Computed values

Formula  Space group  System  Method  Remark  Result
InGaZnO4 (amorphous, quench rate = 3 K/ps)  -  Ga atom (neighbours O at 1.82, 1.84 and 1.96 Å; H at 1.72 and 1.76 Å; nearest metal Zn at 2.89 Å; 1.66 Å from the defect) at an O vacancy holding two H (charge 0; as two H on metals; the missing O was bonded to 2 In, 1 Ga and 1 Zn; nearest metals Ga at 1.7 Å, Zn at 2.0 Å, In at 2.2 Å, In at 2.6 Å and Zn at 3.3 Å)  r2SCAN ΔSCF  not checked against measurements; a learned potential made the glass  Ga 2p chemical shift in binding energy, referenced to the average of all Ga sites in the defect-free film -0.21 eV
amorphous oxide of In and Ga in the atomic ratio 1:2  -  random atom, in the absence of defects  HSE06 ΔSCF on r2SCAN geometries  not checked against measurements; a learned potential made the glass  mean Ga 2p binding energy of 4 sites minus that of all Ga atoms in the defect-free film 0.04 eV; Ga 2p core-level shift (CLS) from the mean Ga 2p BE of the defect-free film, minimum across 4 sites -0.13 eV; Ga 2p BE shift vs. the defect-free film's Ga mean (highest of 4 sites) 0.15 eV; Ga 2p ΔBE spread (1σ over 4 sites) 0.12 eV; mean In 3d binding energy of 4 sites minus that of all In atoms in the defect-free film 0.18 eV; In 3d core-level shift (CLS) from the mean In 3d BE of the defect-free film, minimum across 4 sites -0.13 eV
In-Ga-Zn oxide (amorphous, 1:3:2 metal atomic ratio)  -  Ga atom (with a share of the trapped electrons; neighbours O at 1.84, 1.85 and 1.89 Å; nearest metal Ga at 2.87 Å; 1.67 Å from the defect) at an O vacancy (charge 0; the missing O was bonded to 2 Ga and 1 Zn; nearest metals Ga at 1.6 Å, Ga at 1.7 Å, Zn at 1.8 Å, Ga at 3.7 Å and Zn at 3.9 Å)  LAK ΔSCF on r2SCAN geometries  not checked against measurements; a learned potential made the glass  Ga 2p chemical shift in binding energy, referenced to the average of all Ga sites in the defect-free film -0.30 eV
In-Ga-Zn oxide (amorphous, 3:2:1 metal atomic ratio)  -  Ga atom (neighbours O at 1.81, 1.85 and 1.89 Å; H at 1.61 Å; nearest metal Ga at 3.19 Å; 1.61 Å from the defect) at an O vacancy holding two H (charge +2; as one H on metal and a hydroxyl; the missing O was bonded to 2 In, 1 Ga and 1 Zn; nearest metals Ga at 1.9 Å, Zn at 2.4 Å, In at 2.7 Å, In at 3.0 Å and In at 3.7 Å)  HSE06 ΔSCF on r2SCAN geometries  not checked against measurements; a learned potential made the glass; without the cell's charged background, about 0.2 eV higher per unit of positive charge  Ga 2p chemical shift in binding energy, referenced to the average of all Ga sites in the defect-free film 0.26 eV
In-Ga-Zn oxide (amorphous, 4:2:3 metal atomic ratio)  -  Ga atom (neighbours O at 1.84, 1.84, 1.86 and 1.89 Å; nearest metal In at 2.99 Å), defect-free, melt-quenched sample 1  LAK ΔSCF on r2SCAN geometries  not checked against measurements; a learned potential made the glass  Ga 2p chemical shift in binding energy, referenced to the average of all Ga sites in the defect-free film 0.14 eV
amorphous Al2O3 on amorphous InGaZnO4  -  Ga atom (bonded to 4 O at 1.77 to 1.93 Å; 5.9 Å from the defect's centre; 2.2 Å into the amorphous InGaZnO4 from the interface) at C on O's site with added H (charge +3; 0.3 Å into the amorphous InGaZnO4 from the interface) in a stack  HSE06 ΔSCF  atoms' shifts narrowly missed their lab check; one small model of the interface; includes a wider rearrangement of the stack; atoms move off their sites; a lower structure may be missing  Ga 2p BE shift (reference: mean peak position inside the amorphous InGaZnO4, defect absent) 0.05 eV
wurtzite gallium nitride  P6_3mc, hexagonal  nearest-neighbor N_i–N_i pair, charge +2, atom: Ga with 5 N at 1.85 to 2.39 Å and 2 Ga at 2.68 Å, 1.9 Å from the defect  PBEsol ΔSCF on r2SCAN geometries  such values missed their lab check, which had only other elements  ΔBE(Ga 2p) vs. defect-free bulk 1.29 eV
In-Ga-Zn oxide (amorphous, 2:1:2 metal atomic ratio)  -  metal with a share of the trapped electrons at an O vacancy (charge 0)  r2SCAN ΔSCF  not checked against measurements; a learned potential made the glass; some sites may ionize in a larger cell  average Ga 2p chemical shift at 11 gallium sites from the mean gallium binding energy in the defect-free film -0.26 eV; minimum Ga 2p core-level binding-energy shift over 11 Ga sites (relative to the Ga mean in the defect-free film) -0.92 eV; maximum ΔE_B(Ga 2p) over 11 Ga-occupied sites, referenced to the mean for Ga in the defect-free film 0.14 eV; 1σ spread of the Ga 2p core-level binding-energy shift over 11 sites where that atom is Ga 0.29 eV; ΔE_B(Ga 2p) relative to the Ga average in the defect-free film (mean of the 8 sites coordinated to 3 O) -0.29 eV; ΔE_B(Ga 2p) relative to the Ga average in the defect-free film (mean of the 3 sites coordinated to 4 O) -0.16 eV
amorphous oxide of Ga and Zn in the atomic ratio 2:1  -  Ga atom (neighbours O at 1.84, 1.85, 1.89, 1.95 and 2.28 Å; nearest metal Ga at 2.90 Å; 2.37 Å from the defect) at interstitial H (charge +1; as a hydroxyl; nearest metals Ga at 2.4 Å, Zn at 2.5 Å, Zn at 2.5 Å, Ga at 2.7 Å and Ga at 2.8 Å)  HSE06 ΔSCF on r2SCAN geometries  not checked against measurements; a learned potential made the glass; without the cell's charged background, about 0.2 eV higher per unit of positive charge  Ga 2p chemical shift in binding energy, referenced to the average of all Ga sites in the defect-free film 0.70 eV
amorphous SiO2 on the (001) surface of β-Ga2O3  -  Ga atom (bonded to 6 O at 1.89 to 2.12 Å; 1.9 Å into the β-Ga2O3 from the interface) in a stack  r2SCAN ΔSCF on HSE06 geometries  atoms' shifts narrowly missed their lab check; one small model of the interface  Ga 2p core-level shift relative to the mean binding energy inside the β-Ga2O3 0.36 eV
sapphire (alumina)  -  nearest-neighbor F_O–Ga_Al pair, charge +1, atom: Ga with 5 O at 1.84 to 2.05 Å and 1 F at 2.27 Å, part of the defect  HSE06 ΔSCF on r2SCAN geometries  such values missed their lab check, which had only other elements  Ga 2p binding energy minus that of gallium substituting for aluminum in charge state 0 0.78 eV
amorphous Ga-Zn oxide (Ga:Zn = 1:5)  -  Ga atom (with a share of the trapped electrons; neighbours O at 1.81, 1.87 and 1.90 Å; nearest metal Zn at 2.40 Å; 4.15 Å from the defect) at interstitial H (charge -1; as a hydroxyl; nearest metals Zn at 2.2 Å, Ga at 2.3 Å, Zn at 2.5 Å, Zn at 2.6 Å and Zn at 2.7 Å)  r2SCAN ΔSCF  not checked against measurements; a learned potential made the glass; metals trap two of the electrons, and in HSE06 such forms are almost never as stable as charge +1; includes a lasting rearrangement of the glass; without the cell's charged background, about 0.2 eV higher per unit of positive charge  Ga 2p chemical shift in binding energy, referenced to the average of all Ga sites in the defect-free film -1.02 eV
Si3N4 on the polar faces of GaN  -  Ga atom (bonded to 3 N at 1.83 to 1.87 Å; 2.3 Å from the defect's centre; 0.6 Å into the GaN from the interface at the Ga face (0001) of GaN) at an N vacancy (charge +3; 1.4 Å into the GaN from the interface at the Ga face (0001) of GaN) in a stack  HSE06 ΔSCF  atoms' shifts narrowly missed their lab check; one small model of the interface  change in the same atom's Ga 2p binding energy on introducing the defect 2.14 eV
In-Ga-Zn oxide (amorphous, 2:1:1 metal atomic ratio)  -  Ga atom (with a share of the trapped electrons; neighbours O at 1.84, 1.87 and 1.93 Å; nearest metal In at 2.81 Å; 1.62 Å from the defect) at an O vacancy (charge 0; the missing O was bonded to 2 In and 1 Ga; nearest metals Ga at 1.6 Å, In at 1.9 Å, In at 2.6 Å, Zn at 2.7 Å and Zn at 2.9 Å)  LAK ΔSCF on r2SCAN geometries  not checked against measurements; a learned potential made the glass  Ga 2p chemical shift in binding energy, referenced to the average of all Ga sites in the defect-free film -0.58 eV
amorphous Al2O3 on the (-201) surface of β-Ga2O3  -  Ga atom (bonded to 4 O at 1.77 to 2.08 Å; 5.0 Å from the defect's centre; 0.2 Å into the β-Ga2O3 from the interface) at an O vacancy with added H (charge +3; 4.6 Å into the β-Ga2O3 from the interface) in a stack  HSE06 ΔSCF  atoms' shifts narrowly missed their lab check; one small model of the interface; the glass has partly ordered; includes a wider rearrangement of the stack; atoms move off their sites; the passivant doesn't stay bonded at the defect  change in the same atom's Ga 2p binding energy on introducing the defect 1.28 eV
c-silicon  -  nearest-neighbor Ga_Si–Zn_Si pair, charge -1, atom: Ga with 3 Si at 2.37 Å and 1 Zn at 2.88 Å, part of the defect  HSE06 ΔSCF on r2SCAN geometries  such values missed their lab check, which had only other elements; one k-point can split like atoms by about 0.3 eV; less sure, as charge may have moved towards the hole  Ga 2p binding energy minus that of gallium substituting for silicon in charge state -1 0.89 eV